First-principles data

| Formula | Space group | System | Method | Remark | Result |
|---|---|---|---|---|---|
| Sr2Ru4Si2AsP | Amm2 | -2% uniaxial strain along [010] | GGA-PBEsol | - | density of states within about 0.2 eV of the Fermi level 0.473 states/eV per atom; energy relative to the unstrained cell 5.774 meV/atom; uniaxial stress, positive in tension -5.206 GPa |
| scandium niobate (ScNbO4) | I41/a | - | GGA-PBEsol | doubtful: the cell is unstable against strain in DFT | elastic constant C11 338.5 GPa; elastic constant C12 137.2 GPa; elastic constant C13 70.34 GPa; elastic constant C33 247.3 GPa; elastic constant C44 16.73 GPa |
| intermetallic Sc3Ag2Zn | P4/mmm | - | MACE-MPA-0 (machine-learned potential) | - | lowest optical phonon at the zone centre (negative if imaginary) 76.92 cm⁻¹ |
| intermetallic W2IrCu | Fmmm | - | r2SCAN+SOC | - | density of states within about 0.4 eV of the Fermi level 0.834 states/eV per atom |
| kesterite Cu2ZnGeS4 | I-4 | +3% biaxial strain in the (100) plane | GGA-PBEsol | - | energy relative to the unstrained cell 9.881 meV/atom; mean in-plane stress, positive in tension 2.850 GPa |
| AlB3Sb4 | Cm | - | r2SCAN meta-GGA | - | volume 20.8 Å³/atom |
| 3R-niobium disulfide | R3m | +0.5% biaxial strain in the (0001) plane | GFN1-xTB (tight binding) | doubtful: it relaxed to a cell whose proportions differ from the given one's by over 8% | lowest optical phonon at the zone centre (negative if imaginary) 151.3 cm⁻¹ |
| Sn4S2TeSe | Pm | - | r2SCAN+rVV10 | - | formation energy -0.45 eV/atom |